Computed values

rSCAN gives NiAs-type molybdenum mononitride (P63/mmc, hexagonal) (+1% isotropic strain within the (0001) plane) a density of states within about 0.2 eV of the Fermi energy of 0.447 states/eV per atom and a mean carrier speed at the Fermi energy of 7.205 10⁵ m/s.
AM05 gives SnSiGe2 (R-3m) a density of states within about 0.2 eV of the Fermi energy of 0.203 states/eV per atom.
DFT-LDA gives CrCuInAl (P4mm, tetragonal) (remark: not the ground state) a density of states within about 0.2 eV of the Fermi energy of 0.556 states/eV per atom, a mean carrier speed at the Fermi energy of 3.596 10⁵ m/s, a spin polarization near EF of -14.23 % and a maximum local spin moment of 2.085 μB.
DFT (PBEsol) predicts that Rh2NiCu2Al5 (C2/m) (+1.6% uniaxial strain along [010], other dimensions held) has a density of states within about 0.2 eV of the Fermi energy of 0.318 states/eV per atom, a strain energy of 2.813 meV/atom and a σ_uniaxial (tensile > 0) of 4.139 GPa.
DFT (PBEsol) predicts that Hf4AgCu (C2/m, monoclinic) ([001] axis strained uniaxially by -3%) has a density of states within about 0.2 eV of the Fermi energy of 0.475 states/eV per atom, a strain energy of 7.148 meV/atom and a σ_uniaxial (tensile > 0) of -4.140 GPa.
DFT (PBE) gives Ag3Bi3AuSb (Pmm2, orthorhombic) a density of states within about 0.2 eV of the Fermi energy of 0.343 states/eV per atom.
MS2 gives NbW2Ta (P2/m, monoclinic) (-2.4% isotropic strain within the (001) plane) a density of states within about 0.2 eV of the Fermi energy of 0.651 states/eV per atom and a mean carrier speed at the Fermi energy of 6.117 10⁵ m/s.
DFT (PBE) gives BaAg3Ga4 (P4/mmm, tetragonal) (cell parameters taken from BaCu3Ga4) a density of states within about 0.2 eV of the Fermi energy of 0.411 states/eV per atom.
DFT (PBEsol) gives HfVSiGe (Pmm2, orthorhombic) (under 10 GPa) a density of states within about 0.2 eV of the Fermi energy of 0.481 states/eV per atom.
r2SCAN meta-GGA predicts that Pd6GeSi2 (P-62m, hexagonal) has a density of states within about 0.2 eV of the Fermi energy of 0.226 states/eV per atom.
DFT (PBE) gives HfMoN2 (P-6m2, hexagonal) a density of states within about 0.2 eV of the Fermi energy of 0.636 states/eV per atom.
DFT-LDA predicts that PtCd2Zn (P4/mmm, tetragonal) ([001] axis strained uniaxially by -1%) has a density of states within about 0.2 eV of the Fermi energy of 0.335 states/eV per atom, a mean carrier speed at the Fermi energy of 9.723 10⁵ m/s and a σ_uniaxial (tensile > 0) of -0.627 GPa.
rVV10 gives NbWS4 (P-6m2) a density of states within about 0.2 eV of the Fermi energy of 0.460 states/eV per atom, a Voigt–Reuss–Hill shear modulus of 30.32 GPa, an E_VRH of 77.25 GPa, an elastic stiffness coefficient c11 of 192.8 GPa, an elastic stiffness coefficient c12 of 58.78 GPa and an elastic stiffness coefficient c13 of 11.42 GPa.
optB88-vdW gives TaSnSe4 (P-3m1, trigonal) a density of states within about 0.2 eV of the Fermi energy of 0.400 states/eV per atom.
r2SCAN+D3(BJ) predicts that TiSnSe4 (P2/m, monoclinic) (-3% isotropic strain within the (100) plane) has a density of states within about 0.2 eV of the Fermi energy of 0.200 states/eV per atom, a strain energy of 15.63 meV/atom and an average in-plane stress (tensile positive) of -3.693 GPa.
WC gives TiRu (Pm-3m, cubic) (cell parameters taken from TiCo) a density of states within about 0.2 eV of the Fermi energy of 0.262 states/eV per atom and a mean carrier speed at the Fermi energy of 7.743 10⁵ m/s.
r2SCAN meta-GGA predicts that TaW (R-3m, rhombohedral) has a density of states within about 0.2 eV of the Fermi energy of 0.985 states/eV per atom and a mean carrier speed at the Fermi energy of 5.317 10⁵ m/s.
vdW-DF2 gives Zr2CoNiIn (Cmmm, orthorhombic) a density of states within about 0.2 eV of the Fermi energy of 0.696 states/eV per atom.
DFT (PBEsol) predicts that LaRu3Si2 (P6/mmm, hexagonal) (+4.5% biaxial strain parallel to (0001), zero out-of-plane strain) has a density of states within about 0.2 eV of the Fermi energy of 0.918 states/eV per atom, a strain energy of 69.80 meV/atom and an average in-plane stress (tensile positive) of 13.56 GPa.
DFT (PBEsol) gives Pt6Ge2Si (P-6, hexagonal) a density of states within about 0.2 eV of the Fermi energy of 0.200 states/eV per atom.
PW91 gives B2 CoFe (Pm-3m) (at 7.5 GPa) a density of states within about 0.2 eV of the Fermi energy of 0.728 states/eV per atom, a spin polarization near EF of -62.11 % and a maximum local spin moment of 2.769 μB. As measured, CoFe (CuZn type, Pm-3m) at ambient pressure has an ordered moment of 3 μB (for Fe, ordered state).
DFT-LDA gives a two-dimensional (2D) nanosheet of Ta3S5Te (biaxially strained in plane by +4%) (remark: doubtful) a density of states within about 0.2 eV of the Fermi energy of 0.363 states/eV per atom.
DFT (PBEsol) gives Fe2Pt2PdNi3 (Pmm2, orthorhombic) ([001] axis strained uniaxially by -3%) a density of states within about 0.2 eV of the Fermi energy of 0.880 states/eV per atom, a spin polarization near EF of -56.90 %, a maximum local spin moment of 3.039 μB, a strain energy of 6.437 meV/atom and a σ_uniaxial (tensile > 0) of -5.116 GPa.
vdW-DF gives PbSi7 (R3m) a density of states within about 0.2 eV of the Fermi energy of 0.115 states/eV per atom.